DFT results

Within HISS, the (010) surface of La6CO5 (C2/m) (10.9 Å film) is found to have a calculated electronic band gap of 0.0 eV.